| Formula | Space group | System | Functional | Density of states within about 0.2 eV of the Fermi level [states/eV per atom] | Mean Fermi velocity [10⁵ m/s] | Spin polarisation near the Fermi level [%] | Largest spin moment on one atom [μB] | Energy relative to the unstrained cell [meV/atom] | Uniaxial stress, positive in tension [GPa] |
|---|---|---|---|---|---|---|---|---|---|
| RhCo | R-3m | +0.8% uniaxial strain along [0001] | PBEsol | 1.514 | 3.564 | -18.23 | 1.744 | 0.826 | 3.100 |